Computed values

CdMnTe2 (space group Pmm2) was studied in r2SCAN+rVV10 (remark: not the ground state), where its net magnetization equals 1.25 μB/atom.
Within N12, Ir2O8TaV (space group Immm) (under biaxial strain of -0.5% in the (001) plane) is found to have a net magnetization of 0.00 μB/atom.
S4Sc2Ti (space group Cmmm) (using the Sc2HfS4 cell parameters) was studied in HSE12s, where its net magnetization equals 0.15 μB/atom.
Within PBEsol, O3S3V4 (space group C2) is found to have a net magnetization of 0.80 μB/atom.
dimanganese arsenide (space group P4/nmm) was studied in TASK, where its net magnetization equals 2.73 μB/atom.
Within r2SCAN+rVV10, Ba2MnZn2As2O2 (space group I4/mmm) is found to have a net magnetization of 0.54 μB/atom.
Within HSEsol, chalcopyrite AgFeSe2 (space group I-42d) is found to have a net magnetization of 0.00 μB/atom.
GaMgNiRu (space group F-43m) (using the RuNiZnGa cell parameters) was studied in HSE06, where its net magnetization equals 0.07 μB/atom.